Formula; Symmetry; Case; Theory; Remark; Result
BaCaVO4; I4mm; -; PET-OMat-S (machine-learned potential); -; volume 14.5 Å³/atom
Sr2TiMnO6; Fm-3m; -; PBEsol; not the ground state; energy of formation -2.86 eV/atom
LaDyAl2O6; R32, no. 155; -; HSE06; -; net moment 0.50 μB/atom
CrFeB8; C2/m; -; r²SCAN; doubtful; density of states within about 0.2 eV of the Fermi level 0.086 states/eV per atom
InBi; F-43m, no. 216; -; r²SCAN; doubtful; density of states within about 0.2 eV of the Fermi level 0.060 states/eV per atom
GeSi2C3; P63mc, no. 186; -; PBE; -; mean electron mass 0.44 m_e
HgTiNSb; P3m1, no. 156; at a pressure of 2 GPa; PBE; -; change in volume -6.011 %
Mg4CdSnO6; P-3m1, no. 164; -; PBEsol; -; mean electron mass 0.78 m_e